Simulation summary

[r2SCAN meta-GGA] intermetallic TiCoNi2Al2 (Cmmm), (010)-oriented surface, 6.2 Å thick film: avg. NN distance rNN = 2.465 Å, film thickness measured between the outermost atomic centers = 4.189 Å, smallest interatomic separation = 2.433 Å
[r2SCAN meta-GGA] intermetallic MoCoNi2 (Cmcm), (001)-oriented surface, 8.3 Å thick film: avg. NN distance rNN = 2.429 Å, film thickness measured between the outermost atomic centers = 6.160 Å, smallest interatomic separation = 2.369 Å
[r2SCAN meta-GGA] MnP-type platinum silicide, (001)-oriented surface, 11.8 Å thick film: avg. NN distance rNN = 2.402 Å, film thickness measured between the outermost atomic centers = 10.92 Å, smallest interatomic separation = 2.360 Å
[r2SCAN meta-GGA] yttrium manganese nickel germanide (YMnNiGe2) (I-4m2), (100)-oriented surface, 6.0 Å thick film: avg. NN distance rNN = 2.512 Å, film thickness measured between the outermost atomic centers = 4.479 Å, smallest interatomic separation = 2.335 Å
[r2SCAN meta-GGA] hafnium chromium nitride (Hf2CrN3) (Immm), (001)-oriented surface, 9.2 Å thick film: avg. NN distance rNN = 2.140 Å, film thickness measured between the outermost atomic centers = 7.763 Å, smallest interatomic separation = 2.032 Å
[r2SCAN meta-GGA] ordered Ga1.5Al0.5NP (R3m), (11-20)-oriented surface, 7.0 Å thick film: avg. NN distance rNN = 1.990 Å, film thickness measured between the outermost atomic centers = 6.327 Å, smallest interatomic separation = 1.806 Å
[HSE06 hybrid DFT] NaAlI4 (I-4), (100) surface, 7.1 Å film: avg. NN distance rNN = 2.632 Å, film thickness measured between the outermost atomic centers = 6.455 Å, smallest interatomic separation = 2.533 Å
[r2SCAN meta-GGA] NbMo (Fd-3m), (311) surface, 7.7 Å film: avg. NN distance rNN = 2.576 Å, film thickness measured between the outermost atomic centers = 6.835 Å, smallest interatomic separation = 2.430 Å
[r2SCAN meta-GGA] PdPb2 (I4/mcm), (100) surface, 13.8 Å film: avg. NN distance rNN = 2.845 Å, film thickness measured between the outermost atomic centers = 12.62 Å, smallest interatomic separation = 2.785 Å
[r2SCAN meta-GGA] intermetallic TiIrZn2 (F-43m), (110)-oriented surface, 10.8 Å thick film: avg. NN distance rNN = 2.583 Å, film thickness measured between the outermost atomic centers = 8.764 Å, smallest interatomic separation = 2.488 Å
[DFT (PBEsol)] W2Ga2Al7, (010) film, about 12 Å thick (on the ordered crystal's own axes), with Pb for the outermost Ga: avg. NN distance rNN = 2.622 Å, out-of-plane distance between the outermost atoms = 12.82 Å, substituent–host nearest-neighbor distance in the film = 3.031 Å
[DFT (PBEsol)] uranium bismuth telluride (UBiTe) (P4/nmm), (100)-oriented surface, 8.7 Å thick film: avg. NN distance rNN = 3.069 Å, film thickness measured between the outermost atomic centers = 6.931 Å, smallest interatomic separation = 3.002 Å
[r2SCAN meta-GGA] ordered Ba1.5Ca0.5Mg (P4/mmm), (110)-oriented surface, 9.0 Å thick film: avg. NN distance rNN = 3.737 Å, film thickness measured between the outermost atomic centers = 6.323 Å, smallest interatomic separation = 3.588 Å
[r2SCAN meta-GGA] intermetallic TiPd3 (I4/mmm), (100)-oriented surface, 5.8 Å thick film: avg. NN distance rNN = 2.662 Å, film thickness measured between the outermost atomic centers = 3.976 Å, smallest interatomic separation = 2.612 Å
[r2SCAN meta-GGA] intermetallic Fe2Pd7 (Fmmm), (010)-oriented surface, 11.3 Å thick film: avg. NN distance rNN = 2.617 Å, film thickness measured between the outermost atomic centers = 9.220 Å, smallest interatomic separation = 2.594 Å
[r2SCAN meta-GGA] rhodium silicide (Rh3Si) (I4/mcm), (101)-oriented surface, 4.3 Å thick film: avg. NN distance rNN = 2.370 Å, film thickness measured between the outermost atomic centers = 2.442 Å, smallest interatomic separation = 2.336 Å
[r2SCAN meta-GGA] intermetallic Au7Zn2Ga2 (Imm2), (010)-oriented surface, 6.2 Å thick film: avg. NN distance rNN = 2.631 Å, film thickness measured between the outermost atomic centers = 4.598 Å, smallest interatomic separation = 2.599 Å
[r2SCAN meta-GGA] ordered Mg1.5Zn4.5Al (Immm), (001)-oriented surface, 11.7 Å thick film: avg. NN distance rNN = 2.586 Å, film thickness measured between the outermost atomic centers = 10.65 Å, smallest interatomic separation = 2.391 Å
[r2SCAN meta-GGA] ordered Ga0.75Al0.25P0.5Sb0.5 (R3m), (11-20)-oriented surface, 8.2 Å thick film: avg. NN distance rNN = 2.421 Å, film thickness measured between the outermost atomic centers = 7.237 Å, smallest interatomic separation = 2.328 Å
[r2SCAN meta-GGA] intermetallic IrCu (C2/m), (100)-oriented surface, 10.7 Å thick film: avg. NN distance rNN = 2.564 Å, film thickness measured between the outermost atomic centers = 8.717 Å, smallest interatomic separation = 2.535 Å
[r2SCAN meta-GGA] Au4In2SnSb (I4/mmm), (100) surface, 11.2 Å film: avg. NN distance rNN = 2.783 Å, film thickness measured between the outermost atomic centers = 8.626 Å, smallest interatomic separation = 2.715 Å
[r2SCAN meta-GGA] intermetallic La3Ir (Pnma), (100)-oriented surface, 7.3 Å thick film: avg. NN distance rNN = 2.793 Å, film thickness measured between the outermost atomic centers = 6.598 Å, smallest interatomic separation = 2.575 Å
[r2SCAN meta-GGA] magnesium zinc nitride (Mg2ZnN2) (C2/m), (100)-oriented surface, 9.3 Å thick film: avg. NN distance rNN = 1.920 Å, film thickness measured between the outermost atomic centers = 8.528 Å, smallest interatomic separation = 1.797 Å
[r2SCAN+rVV10] cobalt platinum selenide (CoPt3Se8) (R-3m), sheet, 1L: avg. NN distance rNN = 2.430 Å, out-of-plane distance between the outermost atoms = 2.749 Å, lattice parameter a = 7.182 Å
[r2SCAN meta-GGA] Y2ScZn (P4mm), (110) surface, 4.8 Å film: avg. NN distance rNN = 2.909 Å, film thickness measured between the outermost atomic centers = 2.428 Å, smallest interatomic separation = 2.718 Å
[r2SCAN meta-GGA] CaPdAuAg (I-4m2), (100) surface, 6.3 Å film: avg. NN distance rNN = 2.866 Å, film thickness measured between the outermost atomic centers = 4.733 Å, smallest interatomic separation = 2.743 Å
[DFT (PBEsol)] zirconium germanide (Zr2Ge), (101) film, approximately 10 Å thick, with Al on the outermost Ge sites: avg. NN distance rNN = 2.769 Å, out-of-plane distance between the outermost atoms = 8.876 Å, substituent–host nearest-neighbor distance in the film = 2.770 Å
[r2SCAN meta-GGA] CaCo2Sn2 (I4/mmm), (100) surface, 8.3 Å film: avg. NN distance rNN = 2.585 Å, film thickness measured between the outermost atomic centers = 7.830 Å, smallest interatomic separation = 2.394 Å
[DFT (PBEsol)] intermetallic Ir2CoPt (R3m), (11-20)-oriented surface, 8.1 Å thick film: avg. NN distance rNN = 2.523 Å, film thickness measured between the outermost atomic centers = 6.709 Å, smallest interatomic separation = 2.415 Å
[r2SCAN meta-GGA] intermetallic MgFeRhPt (F-43m), (110)-oriented surface, 4.3 Å thick film: avg. NN distance rNN = 2.548 Å, film thickness measured between the outermost atomic centers = 2.873 Å, smallest interatomic separation = 2.475 Å
[HSE06 hybrid DFT] ordered PbS0.75Se0.25 (P21/m), (010)-oriented surface, 10.5 Å thick film: avg. NN distance rNN = 2.703 Å, film thickness measured between the outermost atomic centers = 8.553 Å, smallest interatomic separation = 2.578 Å
[r2SCAN meta-GGA] SrCu2In5 (C2/m), (001) surface, 12.1 Å film: avg. NN distance rNN = 2.705 Å, film thickness measured between the outermost atomic centers = 11.01 Å, smallest interatomic separation = 2.598 Å